Calculations on P$_{2}$Pb$_{2}$O$_{7}$ in No. 227 with DFT (PBE) yield a formation energy per atom of -1.08 eV per atom.
Calculations on ordered Ba$_{0.5}$Ca$_{0.5}$TiO$_{3}$ in No. 121 with DFT-LDA yield a formation energy per atom of -3.52 eV per atom.
With DFT (PBE), we obtain for CsAg3O2 in P-3m1 a formation energy per atom of -0.45 eV per atom.
Calculations on KLaSn$_{2}$O$_{6}$ in No. 123 with DFT (PBEsol) yield a formation energy per atom of -2.20 eV per atom.
Calculations on Pt$_{2}$CuAl in No. 123 with DFT (PBEsol) (remark: doubtful: it includes the strain energy of another functional's geometry) yield a formation energy per atom of -0.69 eV per atom.
With rev-vdW-DF2, we obtain for WSnMo2S8 in P-6m2 a formation energy per atom of -0.73 eV per atom.
With DFT (PBEsol), we obtain for Mn$_{5}$Pt$_{3}$Ni$_{2}$ in No. 123 a formation energy per atom of -0.13 eV per atom.
With DFT (PBEsol), we obtain for LaCu$_{2}$ in No. 191 a formation energy per atom of -0.17 eV per atom.